| formula | space group | system | method | result |
|---|---|---|---|---|
| Ca2PbSnO6 | C2/m | - | GGA-PBE | V/N 13.8 Å³/atom |
| Ge3STe2 | I4/mmm | - | r²SCAN | a-axis length 4.114 Å; c-axis length 17.33 Å; ρ 5.720 g cm⁻³; mean NN distance 2.782 Å |
| FeNiF4 | Cmmm | - | r²SCAN | formation energy per atom -2.30 eV/atom |
| MgSnPbBr6 | P312 | - | GGA-PBEsol | V/N 31.1 Å³/atom |
| Zn2SeS | P3m1 | +2% uniaxial strain along [11-20], other dimensions held | GGA-PBEsol | lowest optical phonon frequency at Γ (imaginary shown as negative) 45.42 cm^-1; direction-averaged optical dielectric constant 6.658; mean long-wavelength refractive index 2.580 |
| ZnMgFeH6 | F-43m | - | GGA-PBEsol | static dielectric constant κ 36.6 |
| GaNbSe2Te2 | P-6m2 | - | DFT-LDA | density of electronic states g(E) within roughly 0.2 eV on either side of the Fermi level 1.137 states/eV per atom |
| Sc2YN3 | P-3m1 | +0.5% (0001) biaxial strain | GGA-PBEsol | V/N 12.3 Å³/atom |